Calculated properties

| crystal | space group | system | functional | remark | result |
|---|---|---|---|---|---|
| ordered Mg0.5Zn0.5O | #166 | - | LDA | - | atomic volume 9.4 Å3/atom |
| Ga2In | #139 | +2% biaxial strain in the (001) plane | r²SCAN | - | lattice parameter a 3.449 Å |
| RuMo | #164 | - | MS-PBEl | - | atomic volume 14.6 Å3/atom |
| Ru3Re | #194 | - | HSE06 | doubtful | N(E) within ~0.2 eV of EF 0.334 states/eV per atom |